Simulation summary

We ran DFT (r2SCAN) on interstitial O at the asymmetric 35.4° grain boundary (1 -4 1)/(-11 -4 5) (Σ27) in fcc Rh (site ranked 46 of 146 from the most stable by a learned potential, 1.09 solute atoms per nm²) (remark: not checked against measurements) and found that its segregation energy, E_seg = E(segregated) − E(most stable site in bulk Rh) is -1.20 eV.
When the reaction La* + Cl* + Hacac(g) → La(acac)* + HCl(g) at a top La atom (originally bonded to 8 Cl) on LaCl3 (10-10) surface (in-plane supercell area: 1.96 nm2) is calculated with RPBE//r2SCAN+rVV10 (remark: not checked against measurements), the reaction energy for uptake of the ligand is 0.28 eV.
We ran PBEsol ΔSCF on HSE06 geometries on an O atom (bonded to 2 Si at 1.61 to 1.65 Å with an angle of 138°; 3.4 Å from the defect's centre; 0.8 Å into the amorphous SiO2 from the Si/SiO2 interface at the channel's lower face) at a Si dangling bond (backed by three Si) (charge 0; spin moment 1 μB; 0.7 Å into the Si from the Si/SiO2 interface at the channel's lower face) in a stack of Al2O3 on SiO2/Si(001) (remark: atoms' shifts narrowly missed their lab check; one small model of the interface; the mean of any spin-split line) and found that its O 1s binding energy shift with respect to the same atom without the defect is -0.04 eV.
We ran PBEsol at r2SCAN's lattice on F in an interstitial position next to a vanadium-for-Si substitution in 4H-carborundum (4H structure, net charge +1, Cs-symmetric geometry) (remark: further local modes may be missing) and found that its F-C bond distance at the defect site is 1.454 Å.
We ran RPBE on r2SCAN+rVV10 geometries on a single In adatom on free-standing graphene with a divacancy whose reconstruction gives three five-membered and three seven-membered rings (remark: the same calculation in r2SCAN+rVV10 missed its lab check) and found that its E_bind at the most favourable binding site, free-atom reference, positive when bound is 1.63 eV, its saddle-point energy for passing through, measured from the free-atom limit is 5.94 eV, its ΔE at the most stable site, relative to an adatom on the defect-free sheet is -1.26 eV and its energy difference between the penetration transition state and an adatom on the pristine sheet, positive if the transition state is higher is 6.31 eV.
When a single Mo adatom on bare Ti-terminated TiN(111) (no chemical reaction with the support) is calculated with RPBE (remark: the same calculation in r2SCAN+rVV10 missed its lab check; the program warned about an electronic state; the slab's magnetism may be an artefact), the energy released on adsorbing a free atom from vacuum (positive if exothermic) is 3.92 eV.
When the initial uptake of tetrakis(dimethylamido)hafnium after the inhibitor butanal (100 Pa; a full layer wherever it stays) on bare TiN(100) against amorphous HfO2 terminated by 6.7 OH per nm² (under 10 Pa of precursor) is calculated with transition-state theory on optB88-vdW//r2SCAN+rVV10 (no better than guessing on published processes) (remark: r2SCAN+rVV10 missed its lab check on sticking probabilities; first steps on ideal surfaces, not a film's selectivity; one patch of a glass that a learned potential made; this approach missed its lab check on selectivity; uptake on HfO2 is rough; uptake on TiN(100) may be too low), the decades of uptake selectivity, TiN(100) over HfO2, at 150 °C is -45.7, the decades of uptake selectivity, TiN(100) over HfO2, at 250 °C is -39.2 and the decades of uptake selectivity, TiN(100) over HfO2, at 350 °C is -34.7.
When Mn solute atom at the Σ9 (114) symmetric tilt grain boundary about the [1-10] axis in body-centred cubic Mo (1 solute atom per 0.84 nm²) is calculated with DFT (r2SCAN) (remark: not checked against measurements), the E_seg^FS (substitutional site in bulk Mo → most stable site on either fracture surface, negative = bound) is -1.15 eV.
We ran hybrid DFT (HSE06) on Sb_Hf in hafnium zirconate (P21) (ordered alloy) (remark: this method missed its lab check) and found that its highest thermodynamically stable charge state is 1 e and its lowest thermodynamically stable charge state is -1 e.
When silicon substituted on the zirconium site at the 180° domain wall on (100) in ferroelectric Pca2_1 ZrO2 (defect at (0, 0, 0) of the nonpolar prototype cell, charge state 0, one per 51 Å² of a wall that preserves the tetragonal pattern and polar-layer registry) is calculated with r2SCAN+rVV10 (remark: not checked against measurements; the defect partly reverses its neighbours; the two domains differ here, though by symmetry they shouldn't; the wall slides freely from some places; the fixed cell favours places midway through a step), the defect binding energy at the domain wall, where positive values favour binding is 0.414 eV.
When Pt(CH3C(O)CHC(CH2)O)(acac) adsorbed on Si-terminated PtSi(011) (axes b < a < c) (acac: acetylacetonate) is calculated with optB88-vdW//rev-vdW-DF2 (remark: the same calculation in rev-vdW-DF2 missed its lab check), the reaction energy to form it from solid platinum and gaseous CH4, H2O and H2 is 7.61 eV.
When an In atom (neighbours O at 2.07, 2.09, 2.09, 2.30 and 2.37 Å; nearest metal Zn at 2.87 Å; 4.83 Å from the defect) at an O vacancy (charge +1; the missing O was bonded to 3 In and 1 Zn; nearest metals Zn at 1.7 Å, In at 2.1 Å, In at 2.4 Å, In at 2.7 Å and In at 3.4 Å) in amorphous In-Ga-Zn oxide (In:Ga:Zn = 3:1:2) is calculated with HSE06 on r2SCAN geometries (remark: not checked against measurements; a learned potential made the glass; it may ionize in a larger cell; this method's Ga and In couplings were 30 to 70% too small in two measured radicals; the isotropic part lacks core polarization; this form is never the stable one in HSE06), the isotropic part of the ¹¹⁵In hyperfine tensor is 141 MHz, the ¹¹⁵In A-tensor principal value (smallest by absolute value) is 139 MHz, the ¹¹⁵In HFCC (intermediate-magnitude principal component) is 140 MHz and the principal value of A(¹¹⁵In) with the largest magnitude is 143 MHz.